Simulation summary

| formula | system | functional | remark | interaction energy (2 Å apart) [eV] | interaction energy (2.2 Å apart) [eV] | interaction energy (2.4 Å apart) [eV] | interaction energy (2.6 Å apart) [eV] | interaction energy (2.8 Å apart) [eV] | interaction energy (3 Å apart) [eV] |
|---|---|---|---|---|---|---|---|---|---|
| isolated system of one neutral argon atom and one neutral tellurium atom | lowest electronic state found, relative to the separate atoms | scalar-relativistic Hartree-Fock | not checked against measurements | 5.148 | 3.240 | 2.378 | 1.374 | 0.789 | 0.449 |